{"compound": "chalcopyrite CdSnP2", "space_group": "I-42d", "system": "gap: HSE06, wavelength: 589, thickness: 500", "expt.": "electronic permittivity = 10 (chalcopyrite, 300 K, unpolarized, infrared)", "method": "r2SCAN with independent particles and HSE06's gap", "high-frequency dielectric constant ε∞ in the independent-particle approximation": 10.00}